Simulation summary

According to r2SCAN, MnCoSi4 (P4/mmm) has a mean atomic volume of 12 Å^3/atom.
According to r2SCAN, GaTiN2 (P3m1) has a mean atomic volume of 10 Å^3/atom.